Calculated properties

LDA on r2SCAN+rVV10 geometries predicts that a metal-ferroelectric-metal stack of (001)-oriented P4mm PbTiO3 and Al(001) electrodes at zero bias (16 cation planes, TiO2/PbO terminated (bottom/top), fcc Al electrodes strained to the film, abrupt monodomain model) (remark: not checked against measurements; carriers spilled into the film in r2SCAN+rVV10, so barriers and fields reflect a pinned band edge, not the interface; an electrode reconstructed; sensitive to the k-mesh) has a ΔΦBn (mean of top and bottom interfaces, up minus down polarization) of 0.19 eV.
r2SCAN+rVV10 predicts that a shorted capacitor of polar (Pca21) HfO2 (001) between W(110) electrodes (8 cation planes thick, bcc W strained to fit the film, abrupt single-domain model, polarization counted from cubic fluorite, with 1/2 O removed for each outermost cation at its top interface) (remark: not checked against measurements) has a ΔΦBn (mean of top and bottom interfaces, up minus down polarization) of -0.51 eV, an energy asymmetry between the polar states, E(Pup) − E(P_down) of 0.25 J/m² and a VTE at which both polarities are equally favorable in energy (first-order estimate) of -0.23 V.
RPBE on r2SCAN+rVV10 geometries gives a shorted FeCAP made of (001)-oriented Pca21 Hf0.5Zr0.5O2 and (111)-oriented, titanium-terminated TiN electrodes (8 cation planes thick, ordered alloy, rock-salt TiN strained to fit the film, abrupt single-domain model, polarization counted from cubic fluorite, with Nb in place of the metal of the electrode's first plane at its top interface) (remark: not checked against measurements) a ΔΦBn (mean of top and bottom interfaces, up minus down polarization) of 0.67 eV and an energy asymmetry between the polar states, E(Pup) − E(P_down) of -0.51 J/m².